Simulation summary

zinc-blende InP (space group F-43m), Mg on In's site next to N on P's site, charge -1, C3v symmetry by HSE06 at r²SCAN's lattice => Mg-N bond distance at the defect in the 64-site cell with one k-point 2.143 angstrom